1. ZnCd₅Se₃TeS₂ [#6]: M06-SX calculated VBM–CBM gap 1.39 eV
2. Co5Pd3 [P3m1], (11-20) surface, 3.9 Å film: DFT-HSE06 calculated VBM–CBM gap 0.00 eV
3. In₂GaP₂Sb(010) surface [#8], 4.2 Å film: HSE12s calculated VBM–CBM gap 2.19 eV
4. CaMgGe [Pnma]: DFT-HSE06 calculated VBM–CBM gap 0.28 eV
5. Sc₂ZrCoCu₂Al₃ [#38]: HISS calculated VBM–CBM gap 0.00 eV
6. VPd₇(100) surface [#139], 3.9 Å film: DFT-HSE06 calculated VBM–CBM gap 0.00 eV
7. As2O3 [C2], sheet, 2 layers: r²SCAN+D3(BJ) calculated VBM–CBM gap 4.07 eV [measured: bulk As2O3 (phase not stated): band gap = 4.0 eV]
8. α-quartz GeO₂ [#152]: DFT-HSE06 calculated VBM–CBM gap 5.54 eV [measured: band gap = 6.6 eV (hexagonal, quartz type)]